Calculated properties

- Ag2MnO2(PO4) [C2/m, #12]: r2SCAN+U nearest-neighbour P–O distance 1.54 Å, nearest-neighbour Mn–O distance 1.81 Å, nearest-neighbour Ag–O distance 2.18 Å